1. Ag2FeSnSe2S2 in Pc: TM (remark: not the ground state; doubtful: it includes the strain energy of another functional's geometry) energy of mixing from Ag2FeSnSe4 and Ag2FeSnS4 in the Pmn21 structure -0.545 meV/atom